DFT-r2SCAN predicts that an Ti atom inserted into amorphous Si2N2O (total cell charge +1, mean over cells of the lowest-energy site) (remark: this method missed its lab check; a learned potential made the glass; the guest binds to a flaw of the glass in some cells) has a shortest interatomic distance from Ti of 1.82 angstrom.